First-principles data

Crystal, Case, Theory, Remark, Al 2p3/2 binding energy shift relative to the substrate peak [eV]
bare α-Al2O3(0001), "surface Al atom (bonded to 3 O, and to Cl of the adsorbate; 0.4 Å above the adsorbate-free surface's top heavy atom) beside intact adsorbed AlMe2Cl, coverage 0.73 per nm²", HSE06 ΔSCF on r2SCAN+rVV10 geometries, "its lab check passed, but had no case like this", 0.44